When BeCdO₂ (I4̄2d) (at a pressure of 3 GPa) is calculated with N12-SX, the computed Eg^dir is 3.169 eV.

We ran r2SCAN on CaCu₄Zn₂ (I4/mmm) (at the lattice parameters of CaAg₄Zn₂) and found that its average nearest-neighbor distance ⟨dNN⟩ is 2.653 angstrom and its average distance from the Cu site to its 11 nearest neighbors is 2.911 angstrom.

We ran BLYP on SrMnCoP₂ (I4̄m2) and found that its DOS within ~0.2 eV of EF is 0.495 states/eV per atom.

We ran r2SCAN on Al₄SbN₃ (Cm) (remark: doubtful) and found that its DOS within ~0.4 eV of EF is 0.214 states/eV per atom.